Computed values

Calculations on a sheet of Ge4H (Br substituted for the outermost H atoms) with GGA-PBE yield an electron affinity of 5.25 eV. Calculations on a sheet of BN [P-6m2, no. 187] (number of layers: 1) with GGA-PBE yield an electron affinity of 1.16 eV. In the lab, BN (cubic, F-43m) shows an electron affinity of -0.3 eV.